{"compound": "Sc₈RhAu₂", "space_group": "C2/m, #12", "method": "r²SCAN", "3d orbital population per Sc atom (occupied states)": 1.9, "Sc 3d-band center vs. EF (occupied states) [eV]": -1.49, "4d orbital population per Rh atom (occupied states)": 8.4, "Rh 4d-band center vs. EF (occupied states) [eV]": -3.08, "5d orbital population per Au atom (occupied states)": 9.5, "Au 5d-band center vs. EF (occupied states) [eV]": -5.38}